Within PBEsol, the (110) face of Al₂CuNi₂Pt (P4mm) (8.2 Å thick film) is found to have a workfunction of 4.95 eV. The (101̄0) face of CuPt₃Y₂ (P6₃/mmc) (14.1 Å thick film) was studied in HISS, where its workfunction equals 3.39 eV. Within HSE06+D3(BJ), a 2D sheet of TaHf₂S₅Te (Cm) (layer count 1) (remark: doubtful) is found to have a workfunction of 4.81 eV. The (112̄0) face of AlPrH₆ (R3̄m) (12.6 Å thick film) was studied in PBEsol, where its workfunction equals 4.17 eV. Within PBEsol, the (100) face of Sn₂Al₂Ba (I4/mmm) (9.3 Å thick film) is found to have a workfunction of 3.92 eV. Within PBEsol, a slab cut parallel to the (101̄0) plane of InScTe₂ (roughly 11 angstroms thick, using the ordered phase's crystallographic axes) is found to have a workfunction of 3.77 eV. Within PBEsol, the (001) surface of Ag4SnSe5 (I4/m) (10.9 Å film) is found to have a workfunction of 4.77 eV. Within r2SCAN, the (100) surface of CaIr2GaSi (P4/nmm) (6.2 Å film) is found to have a workfunction of 4.28 eV. Within BEEF-vdW, the (101̄0) face of Ga₃PtMg₃Ge₂ (P6̄2m) (11.7 Å thick film) is found to have a workfunction of 3.95 eV. Within PBEsol, the (10-11) surface of CuGaSn (R-3m) (11.0 Å film) is found to have a workfunction of 4.36 eV. A slab cut parallel to the (001) plane of InTi (thickness ≈ 10 Å, indexed as {10-10} in the underlying hexagonal cell) was studied in PBEsol (remark: doubtful: the cells may be in different spin or electronic states, so their differences needn't come from the stated change), where its workfunction equals 4.74 eV. Within r2SCAN+SOC, the (11-20) surface of Zn2InSb2 (P-3m1) (8.6 Å film) is found to have a workfunction of 4.75 eV. Within PBEsol, the (101̄0) face of PtIrTe₆ (R3̄) (9.4 Å thick film) is found to have a workfunction of 4.75 eV. A (001) film of LaIr4Ge6 (about 9 Å thick (on the ordered crystal's own axes), with Sn for the outermost Ge) was studied in r2SCAN, where its workfunction equals 4.63 eV. Within r2SCAN, the (100) face of AgSr₈ (I4/mmm) (20.5 Å thick film) is found to have a workfunction of 2.59 eV. Within WC, the (001) face of SnAuSb (P2₁3) (6.6 Å thick film) (remark: doubtful: the cells may differ in a second way, such as a distortion that only some of them made, so their differences needn't come from the stated change) is found to have a workfunction of 4.33 eV.